Ca8AgN4 (I4/m) by DFT (r2SCAN) → bulk modulus 49.0 GPa
monoclinic CrNb2Te6 (C2/m, no. 12) by r²SCAN+rVV10 → avg. Bader charge (Cr) 0.95 e, avg. Bader charge (Nb) 1.23 e, avg. Bader charge (Te) -0.57 e
orthorhombic ruthenium disulfide (Pnnm, no. 58) by DFT (r2SCAN) → pressure derivative of the band gap 7.3 meV/GPa, theoretical bandgap volume deformation potential α_V -1.26 eV, theoretical dE_g^dir/d ln V -0.90 eV, bulk modulus 172 GPa
rhombohedral Mn2Fe3V(PO4)6 (R3, no. 146) by r²SCAN+U → V/N 12 Å³/atom
monoclinic Rb3LaPu2Se6 (C2/m, no. 12) by r²SCAN+rVV10 → distance to the convex hull 0.0 meV atom⁻¹, E_coh per atom 4.44 eV atom⁻¹, theoretical density 5.80 g/cc, heat of formation with spin-orbit effects included -1.896 eV atom⁻¹
fresnoite-type barium titanium germanate (P4bm, no. 100) by DFT (r2SCAN) → electron effective mass in the ab plane 3.0 m_e, electron effective mass along c 12 m_e
rhombohedral CsBS2 (R-3c, no. 167) by r²SCAN+rVV10 → V/N 30 Å³/atom
orthorhombic Hf3FeZn2 (Cmmm, no. 65) by DFT (r2SCAN) → closest Hf–Fe contact distance 2.74 Å, closest Hf–Zn contact distance 2.79 Å
tetragonal Mg2MnIr5B2 (P4/mbm, no. 127) by DFT (r2SCAN) → average Bader volume per Mg atom 5.1 Å^3, average Bader volume per Mn atom 9.5 Å^3, average Bader volume per Ir atom 19.4 Å^3, average Bader volume per B atom 6.3 Å^3
tetragonal holmium chromate (I4122, no. 98) by r²SCAN+U → avg. Bader charge (Ho) 2.27 e, avg. Bader charge (Cr) 2.11 e, avg. Bader charge (O) -1.10 e
monoclinic LaGaSe2 (Cm, no. 8) by r²SCAN+rVV10 → elastic constant C46 1.4 GPa
orthorhombic Sr2Pt8P (Amm2, no. 38) by DFT (r2SCAN) → Sr-4d N(E_F) per eV per Sr atom 0.12, Pt-5d N(E_F) per eV per Pt atom 0.40, P-3p N(E_F) per eV per P atom 0.22